DFT results

At the DFT-r2SCAN level, monoclinic ordered Ta0.5Nb0.5C (space group Pm, no. 6) shows a formation energy from the elements of -0.23 eV atom⁻¹.
According to PW91, orthorhombic Pb2Cs2Cl3Br3 (space group Amm2, no. 38) has a formation energy from the elements of -1.75 eV atom⁻¹.
At the optB88-vdW level, ZnCd3O4 (space group Pm-3m) shows a formation energy from the elements of -1.46 eV atom⁻¹.
At the DFT (LDA) level, monoclinic ordered SnSe0.5Te0.5 (space group C2/m, no. 12) shows a formation energy from the elements of -0.30 eV atom⁻¹.
According to DFT-PBEsol, monoclinic ReTa3S4Te4 (space group Pm, no. 6) (remark: doubtful: it includes the strain energy of another functional's geometry) has a formation energy from the elements of -0.68 eV atom⁻¹.
According to DFT-PBE, trigonal Si3GeSn2 (space group P3m1, no. 156) (remark: doubtful: it includes the strain energy of another functional's geometry) has a formation energy from the elements of 0.13 eV atom⁻¹.
According to DFT-PBEsol, rhombohedral SnGeSTe (space group R3m, no. 160) has a formation energy from the elements of -0.26 eV atom⁻¹.
At the DFT-PBEsol level, TaGaP (space group P-62m) shows a formation energy from the elements of -0.25 eV atom⁻¹.